- NH₂ on Mo(111): rev-vdW-DF2 shortest N–Mo bond length between adsorbate and surface 2.15 angstrom, N–H bond length in the adsorbate 1.02 angstrom